First-principles data

formula	space group	case	method	remark	surface energy [J/m2]	experimental value
WMoSi4	C2/m	(100) surface, 15.7 Å film	optB88-vdW	doubtful: it includes the strain energy of another functional's geometry	2.37	-
scandium orthoaluminate perovskite(001) slab	-	9.9 Å film	MACE-MPA-0 (machine-learned potential)	-	1.59	-
LiAlPI(11-20) slab	R3m, No. 160	4.2 Å film	LDA	doubtful: the cells may differ in a second way, such as a distortion that only some of them made, so their differences needn't come from the stated change	-0.26	-
wurtzite cadmium(II) telluride(10-10) slab	P63mc, No. 186	16.2 Å film	Stillinger-Weber (force field)	-	0.48	-
Mg4CdS5(100) slab	I-4m2, No. 119	6.0 Å film	PW91	doubtful: it includes the strain energy of another functional's geometry	0.62	-
MgZnO2(11-20) slab	R-3m, No. 166	7.6 Å film	LDA	doubtful: it includes the strain energy of another functional's geometry	2.34	-
monoclinic InGaO3(001) slab	C2/m, No. 12	11.8 Å film	r²SCAN	-	1.58	-
TaNbN2(11-20) slab	P-6m2, No. 187	4.4 Å film	PET-OMat-S (machine-learned potential)	-	2.63	-
HfNbN2(010) slab	C2/m, No. 12	7.7 Å film	r²SCAN	doubtful: it includes the strain energy of another functional's geometry	2.59	-
TiCuAl2(100) slab	Imm2, No. 44	6.8 Å film	EAM (force field)	-	1.36	-
BeTa2	I4/mcm	(101) surface, 7.5 Å film	PET-OMAD-S (machine-learned potential)	-	3.00	-
HfTiGe2	Amm2	(010) surface, 5.8 Å film	PBE	-	1.56	-
AuCu3Sn4(010) slab	C2/m, No. 12	10.7 Å film	PET-OMat-S (machine-learned potential)	-	0.74	-
LiSbTe2(100) slab	P-421m, No. 113	3.7 Å film	SevenNet-0 (machine-learned potential)	-	0.24	-
FeSi-type RhSn(001) slab	-	7.7 Å film	PBEsol	-	1.21	-
InGaAl2Sb4	R3m	(11-20) surface, 8.8 Å film	PET-MAD-S 1.6 (machine-learned potential)	-	0.56	-
Zr2RuFeSe2	R3m	(11-20) surface, 8.4 Å film	PET-OMat-S (machine-learned potential)	-	1.07	-
TiTaSi4(110) slab	F222, No. 22	4.1 Å film	AM05	doubtful: it includes the strain energy of another functional's geometry	2.30	-
Li2SnN2(11-20) slab	P-3m1, No. 164	6.5 Å film	r²SCAN	-	1.53	-
CuZnS2(11-20) slab	P3m1, No. 156	5.5 Å film	PBE	-	0.52	-
CsTlClBr(110) slab	P4mm, No. 99	13.7 Å film	PBEsol	doubtful: it includes the strain energy of another functional's geometry	0.08	-
GaAl3PSb3(010) slab	Cm, No. 8	6.3 Å film	PET-MAD-S 1.6 (machine-learned potential)	-	0.67	-
Heusler MnRh2Ge(110) slab	Fm-3m, No. 225	4.3 Å film	PW91	doubtful: it includes the strain energy of another functional's geometry	1.48	-
palladium(001) slab	-	5.9 Å film	PET-MAD-S 1.6 (machine-learned potential)	-	1.76	Pd (fcc, Fm-3m): mean surface energy = 2.1 J/m²
PtSeTe(11-20) slab	P3m1, No. 156	9.8 Å film	PBE	doubtful: it includes the strain energy of another functional's geometry	0.86	-
copper silver sulfide(010) slab	Cmcm, No. 63	6.8 Å film	PBE	-	0.25	-
rock-salt PbS	Fm-3m	(001) surface, 14.6 Å film	PBE	doubtful: it includes the strain energy of another functional's geometry	0.24	-
Nb2W3Mo2	C2/m	(100) surface, 4.9 Å film	PBE	doubtful: it includes the strain energy of another functional's geometry	3.24	-
ReRu	R-3m	(11-20) surface, 9.5 Å film	PET-OMAD-S (machine-learned potential)	-	3.25	-
CdZnO2	R3m	(11-20) surface, 5.1 Å film	PBEsol+D3	doubtful: it includes the strain energy of another functional's geometry	1.21	-
Sr2HfSiO6(110) slab	Fm-3m, No. 225	5.5 Å film	r²SCAN+D3(BJ)	doubtful: it includes the strain energy of another functional's geometry	2.64	-
Ti2NCl(11-20) slab	P-6m2, No. 187	7.5 Å film	PET-OMAD-S (machine-learned potential)	-	1.15	-